Calculated properties

When gaseous AsMe2(NiPr2) (name: (diisopropylamino)dimethylarsine) is calculated with binary-encounter-Bethe (BEB) theory on Hartree-Fock orbitals with an ωB97M-V threshold (remark: not checked against measurements), the total electron impact ionisation cross-section at 8 eV is 0.103 Å², the total electron impact ionisation cross-section at 10 eV is 0.756 Å², the total electron impact ionisation cross-section at 12 eV is 1.58 Å², the total electron impact ionisation cross-section at 15 eV is 3.79 Å², the total electron impact ionisation cross-section at 20 eV is 9.92 Å² and the total electron impact ionisation cross-section at 30 eV is 19.0 Å². We ran DD-r2SCAN on a complex of a fluorine interstitial and silicon-site hafnium in alpha-quartz silica in #154 (μ_tot(q = +1) = 0 μB, μ_tot(q = 0) = 1 μB, q = +1 in a metastable atomic configuration) (remark: the same atoms are lower as another defect; a lower electronic state was found; one vibration describes it poorly; such barriers missed their lab check, and real ones can be far lower) and found that its Eb (Marcus), electron capture, q = +1 is 1.42 eV, its classical hole capture barrier at charge 0 from the configuration coordinate diagram is 0.39 eV and its Eb (Marcus), hole capture, q = 0 is 0.40 eV. When bond scission in adsorbed CCHCHC to give 2 CHC* on the Al/Ru-terminated surface of RuAl(110) is calculated with RPBE//rev-vdW-DF2, the activation energy from the adsorbed reactant is 1.21 eV. When a gain peak (mostly the O-H stretch of weakly hydrogen-bonded OH bonded to two Al) in the infrared difference spectrum (after less before, reacting groups only, field normal to the surface, 20 cm-1 line width) of the step O-MoCl4* + H2O → O-MoCl3(OH)* + HCl (earlier: MoCl5 binds at O-H and loses Cl as HCl) on hydroxylated α-Al2O3(0001) with a bridging OH density of 15.3 nm⁻² (supercell cross-section 1.4 nm²) is calculated with r2SCAN+rVV10 (remark: such values missed their lab check in r2SCAN+rVV10; the product may have lower forms), the wave number (harmonic) is 3797 cm^-1. When magnesium-site vanadium in periclase (magnesium oxide) (total spin moment of 2 μB in the +1 charge state and 3 μB in the 0 charge state) is calculated with r2SCAN (remark: such values missed their lab check), the spectral width of the emission at T = 0 K (e⁻ capture, initial q = +1) is 0.76 eV. When B on C's site next to B on C's site in C in Fd-3m (charge 0, D3d symmetry, atom: one of the defect's two B, with 3 C and 1 B as neighbours) is calculated with PBEsol at r2SCAN's lattice, the ωE (stiffest axis, all other atoms clamped) is 1024 cm^-1. We ran B2GP-PLYP-D3(BJ)//ωB97X-D3(BJ) on the gas-phase dissociative ionization e⁻ + W(NMe2) → W + NMe2⁺ (rearranged) + 2 e⁻ (remark: not checked against measurements; includes a large, rough spin-orbit shift; a ground state's spin is unsure) and found that its 0 K thermochemical limit for the reaction is 9.50 eV. We ran ωB97M-V//ωB97X-D3(BJ) on e⁻ + TaCl4(hexafluoroacetylacetonate) → TaCl4 + rearranged hexafluoroacetylacetonate⁺ + 2 e⁻ in the gas phase (hfac: hexafluoroacetylacetonato) (remark: not checked against measurements) and found that its 0 K thermochemical limit for the reaction is 14.10 eV. When the reaction OH(surface) + HBr(g) → Br(surface) + H2O(g) on OH/H-terminated AlN(10-10) (OH on every top Al, H on every top N) with 2.2 OH nm⁻² exchanged for Br (0.93 nm^2 surface supercell) is calculated with HSE06//r2SCAN+rVV10 (remark: not checked against measurements; the starting surface has a lower form), the integral reaction energy at this coverage, averaged from zero coverage is -0.11 eV and the coverage-averaged reaction energy, 1.1 nm⁻² → this coverage is -0.07 eV. When an I atom (bonded to H, and to Ti of the surface) of intact adsorbed HI on bare (100) face of TiN (at a coverage of 0.86/nm²) is calculated with PBEsol ΔSCF on r2SCAN+rVV10 geometries (remark: its lab check passed, but had no case like this; at best metastable, as a reacted form is lower), the I 3d5/2 binding energy (referenced to the Fermi level, calibrated to one measured line) is 621.20 eV. We ran HISS on V_O near the a-ZrO2/a-Al2O3 interface (a-ZrO2 side, 0.6 Å from interface 1, site with 3 Zr nearest neighbors) (remark: one site in one model; not converged with the cell's size; the same calculation in HSE06 missed its lab check) and found that its ε(+1/0) − E_VBM, a-ZrO2 is 4.66 eV. When a Zn atom (bonded to 5 O; to 4 O without the defect; 3.64 Å from the defect) at an O vacancy (charge 0; the missing O was bonded to 2 Ga and 1 Zn; nearest metals Zn at 1.3 Å, Ga at 1.6 Å, Ga at 2.8 Å, Ga at 3.2 Å and Ga at 3.5 Å) in amorphous Ga-Zn oxide (Ga:Zn = 2:1) is calculated with r2SCAN (remark: such values missed their lab check; a learned potential made the glass; includes a lasting rearrangement of the glass), the QCC C_Q for Zn-67 is 20.3 MHz and the EFG tensor asymmetry is 0.15. When an O atom (bonded to 1 In and 2 Ga; 3.94 Å from the defect) at interstitial H (charge +1; as a hydroxyl; nearest metals Ga at 2.4 Å, Ga at 2.5 Å, Ga at 2.6 Å, Ga at 3.0 Å and Ga at 3.4 Å) in amorphous InGaO_x (In/Ga = 1/5) is calculated with r2SCAN (remark: such values missed their lab check; a learned potential made the glass), the ¹⁷O quadrupole coupling constant (C_Q) is 6.47 MHz and the EFG tensor asymmetry is 0.36. We ran HSE06 (relaxed in HSE06) on Cl on O's site in amorphous In-Ga-Zn oxide (In:Ga:Zn = 5:1:6) (mean over sites) (remark: a learned potential made the glass; not checked against measurements; some of the neutral vacancies are shallow in r2SCAN, and may ionise in a larger cell) and found that its Fermi level, counted upwards from the conduction band minimum, at which the ion takes two electrons and parts into a neutral O vacancy and a distant ion (charge +1) is 0.58 eV. We ran optB86b-vdW on WS2, 5 layers, stacking AbA BcB CbC BaB AcA (stacking written from the bottom layer up, anion sites capitalized) (remark: not checked against measurements; this method probably binds layers somewhat too strongly) and found that its interlayer adhesion energy per interface is 25.18 meV Å⁻². When HI adsorbed on Rh(111) precovered with 1.3 hfac per nm² (1.57 nm² cell, hfac: hexafluoroacetylacetonate) is calculated with rev-vdW-DF2, the d_min(I–Rh), adsorbate I to surface Rh is 2.64 Å and the intra-adsorbate I–H bond length is 1.66 Å. We ran r2SCAN on a Zn atom (bonded to 3 O; to 4 O without the defect; 1.82 Å from the defect) at an O vacancy holding one H (charge -1; as H on metal; the missing O was bonded to 2 In and 1 Zn; nearest metals In at 1.7 Å, Zn at 1.8 Å, In at 2.6 Å, Zn at 2.8 Å and In at 3.0 Å) in amorphous InZnO_x (In/Zn = 1/5) (remark: not checked against measurements; a learned potential made the glass; it may ionize in a larger cell; metals trap two of the electrons, and in HSE06 such forms are almost never as stable as charge +1; without the cell's charged background, about 0.2 eV higher per unit of positive charge; with the core hole its sign may differ) and found that its Zn 1s binding energy shift in the initial-state approximation, relative to the Zn mean in the pristine film is 0.52 eV and its ΔEB(Zn 1s, initial state) with respect to the same site in the defect-free cell is 0.69 eV. We ran ωB97X-D3(BJ) on the reactant complex of the gas-phase abstraction Co(tmeda)Cl2 + NH2 → Co(CH3N(CH3)CH2CHN(CH3)CH3)Cl2 + NH3 (triplet; tmeda: tetramethylethylenediamine) (remark: spin-contaminated) and found that its S_rel (298 K, 1 bar, separated reactants as zero) is -180.1 J/(mol K), its r(Co–N) for the extra bond linking the two reactants is 1.81 Å, its MBO(Co–N) for the additional bond between reactants 1 and 2 is 1.08, its Hirshfeld charge of the first reactant fragment is 0.13 e and its α minus β electron population on the first reactant's atoms is 1.80. When an yttrium vacancy in bixbyite yttrium oxide (6-coordinate Y site, mean Y–O bond length 2.28 Å, spin-only moments 0 μB (charge -1) and 1 μB (charge -2), charge -1 in a higher-lying local minimum) is calculated with DD-r2SCAN (remark: one charge is never the lowest (negative U); a lower electronic state was found; one charge would lose its carrier to a band; the host also self-traps holes; such barriers missed their lab check, and real ones can be far lower), the classical hole capture barrier at charge -2 from the configuration coordinate diagram is 0.28 eV and the Eb (Marcus), hole capture, q = -2 is 0.30 eV. When a Zn atom (bonded to 3 O at 1.85 to 1.91 Å) in amorphous InZnO_x (In/Zn = 1/3) (pristine, quenched model 6) is calculated with r2SCAN (remark: such values missed their lab check; a learned potential made the glass), the QCC C_Q for Zn-67 is 54.7 MHz and the EFG tensor asymmetry is 0.35. We ran r2SCAN with a full core hole on an O atom (neighbours Ga at 1.86 Å (which has 4 O), Ga at 1.88 Å (4 O), In at 2.18 Å (5 O)) in amorphous oxide with a metal composition of In:Ga:Zn = 2:2:1 (quenched structure 6, no defects, broadening of 1 eV, energy axis shifted so the ZnO peak matches experiment) (remark: not checked against measurements; a learned potential made the glass) and found that its peak absorption cross section at the oxygen K edge (1st peak out of 3) is 1.00 Mb, its maximum cross-section σ_max of O K-edge absorption peak 2 of 3 is 1.06 Mb and its peak absorption cross section σ_peak at the oxygen K edge (3rd peak out of 3) is 0.38 Mb. We ran LAK on r2SCAN geometries on an O atom (bonded to 2 In and 2 Ga; 2.71 Å from the defect) at an O vacancy holding two H (charge 0; as two H on metals; the missing O was bonded to 2 In, 1 Ga and 1 Zn; nearest metals Zn at 1.7 Å, Ga at 2.0 Å, In at 2.8 Å, In at 2.8 Å and In at 3.2 Å) in amorphous oxide with a metal composition of In:Ga:Zn = 3:2:1 (remark: such values missed their lab check; a learned potential made the glass; includes a lasting rearrangement of the glass) and found that its ¹⁷O quadrupole coupling constant (C_Q) is 3.72 MHz. We ran r2SCAN on an O atom (bonded to 1 In, 1 Ga and 1 Zn; 3.52 Å from the defect) at interstitial H (charge +1; as a hydroxyl; nearest metals Ga at 2.4 Å, Ga at 2.5 Å, In at 2.6 Å, Ga at 2.7 Å and In at 3.0 Å) in amorphous oxide with a metal composition of In:Ga:Zn = 1:2:1 (remark: not checked against measurements; a learned potential made the glass; without the cell's charged background, about 0.2 eV higher per unit of positive charge; with the core hole its sign may differ) and found that its O 1s binding energy shift in the initial-state approximation, relative to the O mean in the pristine film is 0.13 eV and its ΔEB(O 1s, initial state) with respect to the same site in the defect-free cell is 0.04 eV. When a complex of hafnium-site scandium and oxygen-site nitrogen in hafnium oxide in #29 (charge +3, spin 1/2, on the O site with 3 Hf at a mean 2.10 Å, about C1 symmetry, nucleus: N with 2 O at 1.34 to 1.35 Å, 1 Sc at 2.29 Å and 1 Hf at 2.30 Å, part of the defect and with the most spin) is calculated with HSE06 (remark: the electron may be partly the host's own), the ¹⁴N Fermi contact hyperfine constant is 32.8 MHz, the nitrogen-14 anisotropic hyperfine parameter (A∥ − a)/2 is 35.1 MHz, the CQ(¹⁴N) is 4.62 MHz, the asymmetry parameter of the electric-field-gradient (EFG) tensor is 0.30, the atomic spin population (Voronoi partitioning) is 0.572 electrons and the PAW-sphere s spin population of the atom is 0.018 electrons. We ran transition-state theory on r2SCAN+rVV10 on the reaction N-ZrCl(NH2)2* + NH3 → N-Zr(NH2)3* + HCl (co-reactant's ligand exchange; following N-H* + ZrCl4 → N-ZrCl3* + HCl and then N-ZrCl3* + NH3 → N-ZrCl2(NH2)* + HCl and then N-ZrCl2(NH2)* + NH3 → N-ZrCl(NH2)2* + HCl; the grafted Zr is bonded to one N and three NH2 of the surface) on (0001)-oriented beta-Si3N4 with surface concentrations of 6.0 NH2/nm2 and 6.0 NH/nm2 (slab area 1.50 nm² per cell) (remark: this method missed its lab check on barriers; the products lie above the transition state) and found that its log10 k for the surface reaction of the adsorbed reactant (k in s⁻¹, 300 °C) is 5.2 and its log10 k for the surface reaction of the adsorbed reactant (k in s⁻¹, 400 °C) is 6.2. When a shorted capacitor of wurtzite AlN (0001) between TiC(110) electrodes (8 cation planes thick, rock-salt TiC strained to fit the film, single domain) is calculated with TASK on r2SCAN+rVV10 geometries (remark: the same calculation in HSE06 missed its lab check; an electrode reconstructed; an interface reacted), the electron SBH at the interface on the tail side of the polarization vector is 3.39 eV, the electron injection barrier at the electrode to which the polarization points is 2.93 eV, the Φp (P pointing away from the interface) is 2.60 eV and the Φp (P pointing toward the interface) is 3.07 eV. We ran ωB97M-V//r2SCAN+rVV10 on the ligand transfer Cl* + Ga(CH3)3 → CH3* + GaCl(CH3)2, which hands CH3 to a top Cu atom (originally bonded to 3 Cl) on (110) surface of CuCl (1.60 nm^2 surface supercell) (remark: r2SCAN+rVV10 missed its lab check on barriers; a higher saddle may lie on the way; a lower path may exist; other bonds change too; the whole slab distorted, so it may not be the real surface) and found that its Ea from the adsorbed state is 1.30 eV, its apparent activation barrier relative to the separated reactants is 0.69 eV and its barrier for the reverse step, starting from the adsorbed products is 0.73 eV. When an O atom (bonded to 1 In and 2 Ga at 1.84 to 2.21 Å) in amorphous oxide with a metal composition of In:Ga:Zn = 2:3:1 (pristine, quenched model 7) is calculated with HSE06 on r2SCAN geometries (remark: such values missed their lab check; a learned potential made the glass), the ¹⁷O quadrupole coupling constant (C_Q) is -2.99 MHz. When the gas-phase oxidative-addition pathway from Pt(CH3)2(CO)2 + CH4 to PtH(CH3)3(CO)2 is calculated with CCSD(T)//ωB97X-D3(BJ) (remark: the same calculation in ωB97M-V missed its lab check on transition metals' reaction enthalpies; the path may end in a higher isomer of the product), the ΔrH(298 K) is 129.4 kJ/mol. We ran r2SCAN+rVV10 with PBEsol's Born charges and ε∞ on perovskite SrZrO3 with 1 Ce for Zr in 8 formula units (stress-free, space group P-1, pseudocubic axes a ≤ b ≤ c, single domain at 0 K and fixed strain) (remark: not checked against measurements) and found that its a-axis large-signal dielectric constant κ for a ±1 MV/cm field swing is 38.4, its induced dipole moment per unit volume along a at 1 MV/cm is 3.31 μC cm⁻² and its energy-storage density W at E = 1 MV/cm (E ∥ a) is 1.65 J/cm³. We ran r2SCAN on HSE06 geometries on a complex of silicon-site aluminum and silicon-site aluminum in sinoite (disilicon dinitride oxide) (charge +1, spin 3/2, about C1 symmetry, nucleus: Al with 1 O at 1.67 Å and 3 N at 1.79 to 1.89 Å, part of the defect, 1.88 Å from the atom with the most spin) (remark: the isotropic part lacks core polarization) and found that its ²⁷Al Fermi contact coupling A_iso is -15.5 MHz and its ²⁷Al dipolar hyperfine coupling b (A∥ = a_iso + 2b) is 0.33 MHz. We ran r2SCAN on C diffusion along the coincidence-site-lattice interface between Cu(111) and Ti(0001) (heterointerface cell of 4:3 surface cells at 30°, Ti lattice strained to fit by -0.6% and -0.6%) (remark: this method missed its lab check; an idealized interface; the defect probably lies lower away from the interface) and found that its Em of interstitial C along [-101] is 0.32 eV and its Em of interstitial C along [1-21] is 0.32 eV.